Simulation summary

We ran HSE06 on the In2O8SnTe (0 1 0) surface in Cmmm, orthorhombic (7.0 Å thick) and found that its mean distance to the nearest neighbour is 1.980 Å, its distance between the film's outermost nuclei is 6.283 Å and its shortest distance between two atoms is 1.891 Å.

When the Fe2GaTi3 (1 0 1) surface in P4/mmm, tetragonal (8.3 Å thick) is calculated with r²SCAN, the mean distance to the nearest neighbour is 2.475 Å, the distance between the film's outermost nuclei is 6.968 Å and the shortest distance between two atoms is 2.287 Å.

We ran HSE06 on the tetragonal AgCl2Cs (1 0 0) surface (5.0 Å thick) and found that its mean distance to the nearest neighbour is 2.772 Å, its distance between the film's outermost nuclei is 2.807 Å and its shortest distance between two atoms is 2.525 Å.

We ran PBEsol on the Co2Fe (1 0 1) surface in I4/mcm, tetragonal (6.8 Å thick) and found that its mean distance to the nearest neighbour is 2.285 Å, its distance between the film's outermost nuclei is 5.673 Å and its shortest distance between two atoms is 2.262 Å.

We ran HSE06 on the (10-10) surface of CaMg2S3 in P-3m1 (9.8 Å film) and found that its mean distance to the nearest neighbour is 2.445 Å, its distance between the film's outermost nuclei is 8.778 Å and its shortest distance between two atoms is 2.301 Å.

When the Ga2HfTi2 (1 0 0) surface in P4/mbm, tetragonal (3.6 Å thick) is calculated with r²SCAN, the mean distance to the nearest neighbour is 2.743 Å, the distance between the film's outermost nuclei is 2.153 Å and the shortest distance between two atoms is 2.680 Å.

When the AlMnRuTi (1 1 0) surface in F-43m, cubic (6.3 Å thick) is calculated with PBEsol, the mean distance to the nearest neighbour is 2.498 Å, the distance between the film's outermost nuclei is 4.378 Å and the shortest distance between two atoms is 2.417 Å.

When the CoSiV (11-20) surface in R-3m, rhombohedral (5.6 Å thick) is calculated with r²SCAN, the mean distance to the nearest neighbour is 2.279 Å, the distance between the film's outermost nuclei is 4.052 Å and the shortest distance between two atoms is 2.230 Å.

We ran r²SCAN on the (100) surface of TaNb7 in I4/mmm (4.6 Å film) and found that its mean distance to the nearest neighbour is 2.680 Å, its distance between the film's outermost nuclei is 2.175 Å and its shortest distance between two atoms is 2.678 Å.

When a (110) film of CuAu5Sn4 (about 12 Å thick, with Si for the outermost Sn) is calculated with PBEsol, the mean distance to the nearest neighbour is 2.566 Å, the height between the outermost atoms is 9.771 Å and the distance from a replaced site to the nearest atom of the rest of the film is 2.395 Å.

We ran r²SCAN on the (010) surface of FePt3Ni4 in Immm (5.6 Å film) and found that its mean distance to the nearest neighbour is 2.541 Å, its distance between the film's outermost nuclei is 3.892 Å and its shortest distance between two atoms is 2.480 Å.

We ran PBEsol on the Co2Fe4Mn3Ni (1 1 0) surface in Pmmm, orthorhombic (8.0 Å thick) (remark: doubtful) and found that its mean distance to the nearest neighbour is 2.391 Å, its distance between the film's outermost nuclei is 6.097 Å and its shortest distance between two atoms is 2.361 Å.

When the tetragonal Cl3CsSr (1 0 0) surface (11.6 Å thick) is calculated with HSE06, the mean distance to the nearest neighbour is 2.961 Å, the distance between the film's outermost nuclei is 10.68 Å and the shortest distance between two atoms is 2.749 Å.

When the FeSSe (0 1 0) surface in P2_1/c, monoclinic (13.8 Å thick) is calculated with HSE06, the mean distance to the nearest neighbour is 2.259 Å, the distance between the film's outermost nuclei is 12.73 Å and the shortest distance between two atoms is 2.209 Å.

When the Hg2CuTi-type CoGeMn2 (1 1 0) surface (6.0 Å thick) is calculated with PBEsol (remark: doubtful), the mean distance to the nearest neighbour is 2.389 Å, the distance between the film's outermost nuclei is 4.318 Å and the shortest distance between two atoms is 2.331 Å.

We ran PBEsol on a thin (10-11)-oriented layer of AgCu2Sn4 (~7 Å thick, indexed on the ordered crystal's axes, outermost Sn replaced by Al) and found that its mean distance to the nearest neighbour is 2.569 Å, its height between the outermost atoms is 5.131 Å and its distance from a replaced site to the nearest atom of the rest of the film is 2.549 Å.